Calculated properties

At the HSE06+BSE level, 3R-CuAlO2 (+0.8% uniaxial strain along [11-20]) shows a lowest bright exciton energy of 3.586 eV and a n(589 nm) with excitonic effects of 2.464.
At the HSE06+BSE level, CaBr2 [R-3m, No. 166] shows a lowest bright exciton energy of 5.336 eV and a n(589 nm) with excitonic effects of 1.935.
According to G0W0+BSE, cubic ZnO2 (remark: doubtful: the k-points may have missed a band edge, or a crossing of bands) has a lowest bright exciton energy of 4.535 eV.
At the HSE06+BSE level, NH4Br [Imm2] (remark: doubtful: the result may have an error that comes from the set-up or the analysis) shows a lowest bright exciton energy of 6.411 eV and a n(589 nm) with excitonic effects of 1.652. Experiment gives NH4Br (cubic, Pm-3m) a refractive index of 1.7108 (single crystal, at 589.3 nm, 298 K).
According to G0W0+BSE, CaClI [C2/m, No. 12] (+3% uniaxial strain along [001]) (remark: doubtful: the step to a band edge, which was taken from another method's bands, may not hold here) has a lowest bright exciton energy of 5.583 eV.
At the G0W0+BSE level, BaAs2O4 [R-3m, No. 166] (remark: doubtful: differences from other cells or methods may come from unequal k-meshes, smearings or other settings) shows a lowest bright exciton energy of 3.101 eV.
According to HSE06+BSE, TeO2 [Fdd2, No. 43] has a lowest bright exciton energy of 4.567 eV and a n(589 nm) with excitonic effects of 2.320. Measurements on TeO2 (P41212) find a refractive index of 2.27 (at 633 nm).
At the HSE06+BSE level, M'-YTaO4 [P2/c] (-2% biaxial strain in the (100) plane) (remark: doubtful: the result may have an error that comes from the set-up or the analysis) shows a lowest bright exciton energy of 5.150 eV.
According to HSE06+BSE, CaSb2SnO6 [R3] (+2.25% shear strain between [1-100] and [0001]) (remark: doubtful: the k-points may have missed a band edge, or a crossing of bands) has a lowest bright exciton energy of 3.808 eV.